First-principles data

[r2SCAN] MoN in Pnma, dissolved Y, rich limits set by the pure elements or spontaneous vacancies, ignoring other compounds (remark: this method missed its lab check; the perfect host can distort, which makes this less sure; this route is in doubt): equilibrium activation energy for diffusion by the Mo vacancy mechanism, relative to its most stable site (Mo-rich limit) = 3.42 eV, equilibrium activation energy for diffusion by the Mo vacancy mechanism, relative to its most stable site (N-rich limit) = 2.39 eV